Calculated properties

When the Ca_B defect in Al7BN8 (space group Cm) (an ordered alloy) is calculated with r²SCAN with HSE06 band edges + a polaron self-interaction correction (remark: such peaks were too low in GaN; this method missed its lab check on levels), the emission peak energy for radiative electron capture in charge state 0 is 3.42 eV. When the P_i defect in orthorhombic YF3 is calculated with r²SCAN with HSE06 band edges (remark: a lower state may be missing; an unsure finite-size correction; such peaks were too low in GaN), the PL peak position for radiative hole capture by the +2 charge state is 1.70 eV. When the Au_Al defect in GaAl3P4 (space group P-43m) (an ordered alloy) is calculated with r²SCAN with HSE06 band edges (remark: such peaks were too low in GaN), the emission peak energy for radiative electron capture in charge state 0 is 1.09 eV. When Au on As's site in As2Se3 (space group C2/m) (on the 4i site with 3 Se neighbours at a mean 2.47 Å) is calculated with r²SCAN+rVV10 with HSE06 band edges (remark: a lower state may be missing; such peaks were too low in GaN; this method missed its lab check on levels), the emission peak energy for radiative electron capture in charge state 0 is 0.39 eV.